First-principles data

## 8-formula-unit perovskite SrHfO3 cell containing 1 Ca in place of Hf and 1 vacant O site, most stable configuration found, fully relaxed, P1 symmetry, pseudocubic a ≤ b ≤ c, clamped single-domain values at 0 K
DFT-PBEsol results
remark: not checked against measurements; the cell is polar, so this may be a frozen ferroelectric's response
effective dielectric constant along the a axis over a ±1 MV/cm field range: 35.0
induced polarization along the a axis at 1 MV/cm for the stiffer field polarity: 2.98 μC cm⁻²
energy storage density (ESD) at 1 MV/cm in the stiffer of the ±a directions: 1.48 J/cm³
induced dipole moment per unit volume along a at 1 MV/cm (softer bias polarity): 3.05 μC cm⁻²
capacitive energy density at an a-axis electric field of 1 MV/cm with the softer polarity: 1.51 J/cm³

## Al-doped anatase TiO2 with 2 Al substituting for Ti and 1 oxygen vacancy per 24 formula units, most stable configuration found, cell and ions fully relaxed, P2/m symmetry, ideal anatase axes (a ≤ b), single-domain response at fixed strain, T = 0 K
DFT (LDA) results
remark: the same calculation in r2SCAN+rVV10 missed its lab check
large-signal permittivity along b over ±1 MV/cm: 47.3
electric-field-induced polarisation in the b direction under 1 MV/cm: 4.10 μC cm⁻²
energy-storage density W at E = 1 MV/cm (E ∥ b): 2.05 J/cm³